Simulation summary

aqueous cleavage of the Si-O bond of Si(OSi(OH)3)F2-OSi(OH)3 (a cluster model of SiO2) by HF with H3O⁺, associative route in 1 M pre-associated etchant with 3 extra explicit solvent waters by r2SCAN-D4/SMD//B3LYP-D4 (remark: this method missed its lab check; in ωB97M-V/SMD it lies below a neighboring minimum, so is no barrier from that side) => G(TS2) − G(separated reactants) for H transfer at 25 °C 30.9 kJ mol⁻¹, relative Gibbs energy of TS3 (Si-O scission, 25 °C, separated reactants = 0) 35.5 kJ mol⁻¹
CsCl-type AlIr, geometry optimized at the r²SCAN level by HSE06 + Boltzmann transport with a constant relaxation time (remark: the same calculation in r2SCAN missed its lab check on Hall coefficients for a constant mean free path; the mean Hall coefficient's sign depends on the scattering that is assumed) => 295 K ordinary Hall coeff. (low field, − for electrons, + for holes) -0.042 ×10⁻¹⁰ m³/C
wurtzite MgO with 8 Be for Mg in 16 formula units, fully optimized lattice, most stable atomic arrangement found by DFT-LDA (remark: not checked against measurements; the rock-salt cell is probably only metastable; the rock-salt cell is far from its ideal form; the wurtzite cell's phonons weren't tested) => energy relative to the rock-salt phase -259.9 meV per formula unit
amorphous In-Ga-Zn oxide (In:Ga:Zn = 4:1:1), O atom (bonded to 3 In and 1 Zn at 2.08 to 2.29 Å), defect-free, quenched sample 3 by HSE06 on r2SCAN geometries (remark: such values missed their lab check; a learned potential made the glass) => ¹⁷O quadrupolar coupling constant C_Q 3.24 MHz
thermal-mode ALD of NiSi, step 1 NiCl2, step 2 SiH4, on the NiSi(111) growth surface with both Ni and Si in the terminating layer, doses: 10 Pa for 2 s then 100 Pa for 10 s, with 5 s purges by a mean-field microkinetic model on optB88-vdW//rev-vdW-DF2 (worse than guessing on published processes) (remark: this model missed its lab check; growth from the precursor alone may be false; some by-products' volatility is assumed; a dose's limit may be the assumed depth at some temperatures) => highest temperature of the ALD window, scanned from 50 to 400 °C 250 °C
bare Ru(0001), reaction SiH(NMe2)3 → Si(NMe2)3* + H* (SiH(NMe2)3 = tris(dimethylamino)silane) at a full inhibitor layer of aniline (bound by aniline → C6H6N* + ½ H2; 1.9 per nm²), 1.57 nm² cell, gas at 10 Pa by transition-state theory on optB88-vdW//r2SCAN+rVV10 (remark: not checked against measurements; assumes that the H is carried off; from a constrained structure, not a true saddle; with estimated vibrations) => log10 of the site-normalised net rate (s⁻¹) at 150 °C, parallel reactions not considered 2.4, log10 of the site-normalised net rate (s⁻¹) at 250 °C, parallel reactions not considered 1.1, log10 of the site-normalised net rate (s⁻¹) at 350 °C, parallel reactions not considered 0.4
α-quartz SiO2 (space group P3_221), magnesium-arsenic pair (Mg_Si–As_Si), charge 0, spin 1/2, about C1 symmetry, nucleus: O with 2 Si at 1.61 to 1.63 Å, 5.03 Å from the atom with the most spin by HSE06 hybrid DFT (remark: HSE06, which gave the structure, may spread the hole too far) => Fermi contact hyperfine coupling a_iso of ¹⁷O -4.02 MHz, ¹⁷O anisotropic hfi parameter (A∥ − a)/2 -4.35 MHz, oxygen-17 quadrupole coupling constant (QCC) -5.30 MHz, asymmetry of the EFG tensor 0.10, atomic spin population (Voronoi partitioning) 0.023 electrons, s contribution to the site's PAW-sphere spin magnetisation 0.001 electrons
CCHCHCCCO(a) → CCHCHCC(a) + CO(a) on the rhodium (211) surface by harmonic transition-state theory on RPBE//rev-vdW-DF2 => 200 °C forward rate constant, log10(k/s⁻¹) 13.0, 300 °C forward rate constant, log10(k/s⁻¹) 13.1, 400 °C forward rate constant, log10(k/s⁻¹) 13.1, common logarithm of the rate constant of the back reaction in s⁻¹ per site, at 300 °C and unit coverages -1.2
rutile-based superlattice of TiO2 and ZrO2 layered parallel to the (100) plane, layers 1 and 3 cation planes thick, unstressed P2 cell, in the ideal rutile frame by r2SCAN+rVV10 (remark: this method missed its lab check; the cell is polar, so this may be a frozen ferroelectric's response; undoped rutile TiO2 comes out much too soft) => soft phonon frequency for polarization along a 191 cm^-1, ω_soft (E ∥ b) 160 cm^-1, c-axis soft-mode frequency 312 cm^-1, soft-mode fraction of the ionic dielectric constant along a 0.31, relative weight of the soft mode in the phonon part of the permittivity (E ∥ b) 0.15, soft-mode fraction of the ionic dielectric tensor component ε_ion,cc 0.80
non-crystalline In–Ga–Zn oxide with [In]:[Ga]:[Zn] = 2:1:2, In atom (bonded to 4 O; 3.46 Å from the defect) at an O vacancy holding one H (charge +1; as H on metal; the missing O was bonded to 1 In, 1 Ga and 1 Zn; nearest metals Ga at 1.8 Å, Zn at 1.9 Å, In at 2.2 Å, In at 3.5 Å and Ga at 3.5 Å) by LAK on r2SCAN geometries (remark: such values missed their lab check, which had only other elements; a learned potential made the glass) => ¹¹⁵In NQCC (C_Q) 317 MHz
neutral S atom interacting with a neutral As atom in vacuum, pair energy minus the sum of the isolated-atom energies, lowest state found by scalar-relativistic PBE0 (remark: not checked against measurements) => E_int at R = 1.1 Å 57.09 eV, E_int at R = 1.2 Å 35.79 eV, E_int at R = 1.3 Å 21.16 eV, E_int at R = 1.4 Å 11.32 eV, E_int at R = 1.5 Å 4.890 eV, E_int at R = 1.6 Å 0.811 eV
neutral Zn atom interacting with a neutral Kr atom in vacuum, pair energy minus the sum of the isolated-atom energies, lowest state found by scalar-relativistic r2SCAN (remark: not checked against measurements) => E_int at R = 0.25 Å 10950.1 eV, E_int at R = 0.3 Å 7146.3 eV, E_int at R = 0.35 Å 4739.5 eV, E_int at R = 0.4 Å 3296.9 eV, E_int at R = 0.45 Å 2369.2 eV, E_int at R = 0.5 Å 1726.1 eV